clean (100) facet of Cu, reaction MoCl5 → MoCl4* + Cl* at a full inhibitor layer of aniline (bound by aniline → C6H6N* + ½ H2; 3.9 per nm²), 1.01 nm² cell / r²SCAN+rVV10 (remark: the inhibitors move aside, over an unknown barrier) / length of the reacting Mo–Cl bond in the transition-state structure: 3.78 angstrom / length of the reacting Cl–Cu bond in the transition-state structure: 2.28 angstrom
clean TiN(100) surface, reaction MoO2Cl2 → MoO2Cl* + Cl* at a full inhibitor layer of hexafluoroacetylacetone (enol) (bound by Hhfac → C5HO2F6* + ½ H2; 2.8 per nm²), less one molecule per cell,, 1.78 nm² cell / r²SCAN+rVV10 / length of the reacting Mo–Cl bond in the transition-state structure: 2.92 angstrom / length of the reacting Mo–Ti bond in the transition-state structure: 2.66 angstrom / length of the reacting Cl–Ti bond in the transition-state structure: 2.56 angstrom
clean (110) facet of W, reaction MoO2Cl2 → MoO2Cl* + Cl* at a full inhibitor layer of butanethiol (bound by BuSH → C4H9S* + ½ H2; 6.1 per nm²), 1.48 nm² cell / r²SCAN+rVV10 (remark: the inhibitors move aside, over an unknown barrier) / length of the reacting Mo–Cl bond in the transition-state structure: 3.19 angstrom / length of the reacting Mo–W bond in the transition-state structure: 2.72 angstrom / length of the reacting Cl–W bond in the transition-state structure: 2.55 angstrom